FeBa2O4 [Cmce] was studied in r2SCAN+U, where its calculated density equals 6.18 g/cm³ and its energy relative to competing phases equals -39 meV atom⁻¹.
NiP2 [P-1] was studied in r²SCAN, where its calculated density equals 4.64 g/cm³, its energy relative to competing phases equals 120 meV atom⁻¹, its E_coh equals 4.12 eV per atom and its electronic DOS g(E_F) equals 0.21 per eV per atom. Measurements on NiP2 (C2/c) find a density of 4.62 g/cm³.